DFT results

SrCO₃ (R3m) by SCAN => electron effective mass 0.86 m₀
LiO₂Cl (Cmcm) by DFT-PBEsol => electron effective mass 1.54 m₀